Calculated properties

compound & theory & remark & result \\
\hline
amorphous In6Se67S27 & r2SCAN+rVV10 & a learned potential made the glass; this method failed its lab check; its conductivities tend to be low & Allen-Feldman thermal conductivity (600 K) 0.132 W/(m K) \\
amorphous Hf57Si43 oxynitride with 12% N & r2SCAN+rVV10 & a learned potential made the glass; this method failed its lab check; its conductivities tend to be low & Allen-Feldman thermal conductivity (100 K) 0.327 W/(m K); Allen-Feldman thermal conductivity (150 K) 0.450 W/(m K); Allen-Feldman thermal conductivity (200 K) 0.544 W/(m K); Allen-Feldman thermal conductivity (250 K) 0.614 W/(m K); Allen-Feldman thermal conductivity (400 K) 0.739 W/(m K); Allen-Feldman thermal conductivity (500 K) 0.782 W/(m K) \\
Ta$_{20.9}$Ti$_9$O$_{70.1}$ glass & r2SCAN+rVV10 & a learned potential made the glass; this method failed its lab check; its conductivities tend to be low & Allen-Feldman thermal conductivity (600 K) 0.884 W/(m K) \\
SiC:H glass (67 at.% Si, 13 at.% C and 20 at.% H, density 2.402 g/cm³) & r2SCAN+rVV10 & a learned potential made the glass; the alloy has partly unmixed; this method failed its lab check; its conductivities tend to be low & Allen-Feldman thermal conductivity (100 K) 0.373 W/(m K); Allen-Feldman thermal conductivity (150 K) 0.498 W/(m K); Allen-Feldman thermal conductivity (200 K) 0.573 W/(m K); Allen-Feldman thermal conductivity (250 K) 0.619 W/(m K); Allen-Feldman thermal conductivity (400 K) 0.681 W/(m K); Allen-Feldman thermal conductivity (500 K) 0.699 W/(m K) \\